[rev-vdW-DF2] ZrRh2Cu (P4/mmm) (remark: without LO-TO splitting): highest optical phonon frequency at Γ = 227 cm^-1
[DFT-PBEsol] Li6S2Se (I4/mmm): heat of formation = -1.33 eV per atom
[PET-OMat-S+D3(BJ) (machine-learned potential)] 1T-hafnium(IV) selenide (P-3m1), at 3 GPa: lowest q = 0 optical phonon frequency ν_opt (minus sign if imaginary) = 99.67 cm^-1
[DFT-HSE06] HfSi2GeSe8 (Cmm2): N(E) within ~0.4 eV of EF = 0.206 states/eV per atom
[PET-MAD-S 1.6 (machine-learned potential)] AgAuAl2O4 (P-6m2), at 10 GPa: mean κ_lat (T = 300 K) = 56.27 W m-1 K-1, 300 K lattice thermal conductivity (LTC) transverse to the c axis = 67.65 W m-1 K-1, c-axis lattice thermal conductivity at room temperature = 33.49 W m-1 K-1, average lattice thermal conductivity of the isotopically pure crystal at room temperature = 56.76 W m-1 K-1
[rVV10] CdGe3I8 (R-3m): hole conductivity effective mass (directional harmonic mean) = 0.843 m_e, G_Hill = 9.12 GPa, isotropic Young's modulus in the Voigt–Reuss–Hill (VRH) scheme = 23.64 GPa, elastic stiffness constant C11 = 37.84 GPa, elastic stiffness constant C12 = 13.73 GPa, elastic stiffness constant C13 = 11.16 GPa
[DFT-PBEsol] LiCu3TiTe4 (P-43m), +3% biaxial strain in the (111) plane: E_strain = 7.820 meV/atom, average in-plane stress (tensile positive) = 1.732 GPa
[PET-OMAD-S (machine-learned potential)] ordered AlP0.6As0.4 (Imm2), at 1 GPa: mean κ_lat (T = 300 K) = 34.73 W m-1 K-1, average lattice thermal conductivity of the isotopically pure crystal at room temperature = 34.73 W m-1 K-1
[vdW-DF] trisodium orthovanadate (Na3VO4) (P-43m): cell volume per atom = 15.7 Å³ per atom
[DFT-r2SCAN] BaMg2O3 (Immm), at 2 GPa: lowest q = 0 optical phonon frequency ν_opt (minus sign if imaginary) = 117.7 cm^-1, mean κ_lat (T = 300 K) = 11.55 W m-1 K-1, average lattice thermal conductivity of the isotopically pure crystal at room temperature = 11.80 W m-1 K-1
[DFT-PBEsol] Fe3GaZn2 (P6/mmm) (remark: not the ground state): N(E) within ~0.4 eV of EF = 1.024 states/eV per atom, G_Hill = 27.73 GPa, isotropic Young's modulus in the Voigt–Reuss–Hill (VRH) scheme = 76.14 GPa, elastic stiffness constant C11 = 140.4 GPa, elastic stiffness constant C12 = 118.5 GPa, elastic stiffness constant C13 = 42.51 GPa
[BEEF-vdW] PbZnSe2 (Cm): cell volume per atom = 30.9 Å³ per atom
[DFT-r2SCAN] VRhZn (P4/nmm) (remark: without LO-TO splitting): highest optical phonon frequency at Γ = 339 cm^-1
[rSCAN] GeSiN2O (Cm), +1.5% biaxial strain in the (001) plane, other dimensions held: calculated bandgap = 4.06 eV
[PET-MAD-S 1.6 (machine-learned potential)] strontium aluminum tantalate (Sr2AlTaO6) (I4/m), on the lattice of Sr2AlBiO6 (remark: doubtful; without LO-TO splitting): highest optical phonon frequency at Γ = 806 cm^-1
[DFT-HSE06] Ti3STe5 (P3m1), on the lattice of Hf3STe5: N(E) within ~0.2 eV of EF = 0.235 states/eV per atom